hydroxylated α-cristobalite SiO₂(101) (4.9 OH/nm², single silanols), etch step (*O)3Si(CH3) + Cl(g) → (*O)3Si(CH2•) + HCl(g) (Cl• taking H), A_cell = 1.63 nm² | HSE06-D3(BJ)//r2SCAN+rVV10 with a ωB97M-V cluster correction (remark: not checked against measurements; without the halogen atom's spin-orbit coupling) | adsorption energy before reaction (negative if bound): -0.08 eV | reaction energy (from the separated reactants to the separated products): 0.10 eV
hydroxyl-covered monoclinic HfO₂(1̄11) with OH densities of 2.3 nm⁻² (terminal) and 2.3 nm⁻² (bridging), O atom (bonded to C and Hf, and to Hf of the surface; one of 2 alike) of intact adsorbed Hf(OiPr)4, adsorption density 0.57 nm⁻² | r2SCAN+rVV10 | bond length O-C: 1.45 Å | bond length O-Hf: 2.09 Å | bond length O-Hf (to the surface): 2.19 Å | height above the adsorbate-free surface's top heavy atom: 0.4 Å